DFT (PBEsol) predicts that Ni2GeSi in Pmm2 (+2% biaxial strain in the (001) plane, other dimensions held) (remark: doubtful) has a strain energy per atom of 10.45 meV/atom.
PBE+D3(BJ) gives Sn$_2$S$_2$SeTe in P3m1, #156 (P3m1-type order, 40% pairs of dissimilar atoms) an average volume per atom of 25.0 Å^3/atom.
DFT (PBE) gives HfSiC$_2$ in P$\bar{4}$m2, #115 a bulk elastic modulus of 174 GPa.
DFT (PBEsol) predicts that cuprite (Cu$_2$O) (under biaxial strain of +2.4% in the (001) plane, other dimensions fixed) has a computed band gap of 0.39 eV. When unstrained Cu2O (cuprite, Pn-3m) is measured, the band gap is 2.1 eV.
MACE-MPA-0 (machine-learned potential) predicts that AlCoLa$_2$O$_6$ in P4/mmm, #123 (biaxially strained by +1% in the (100) plane) has a strain energy per atom of 2.281 meV/atom and an average in-plane normal stress (+ tensile, − compressive) of 3.142 GPa.
PBE+D3(BJ) predicts that Se in P3$_1$21, #152 (biaxially strained by -0.8% in the (0001) plane) has a strain component in the direction normal to (0001) of 0.444 %.
PET-OMat-S (machine-learned potential) predicts that CrTiCa$_2$O$_6$ in P4/mmm, #123 has a bulk elastic modulus of 169 GPa.
DFT (PBE) predicts that NbTaLi$_2$O$_6$ in P4/m, #83 has a cell parameter a of 5.419 Å, a lattice parameter c of 3.940 Å, a density ρ of 5.506 g/cc and an avg. NN distance r$_{NN}$ of 2.064 Å.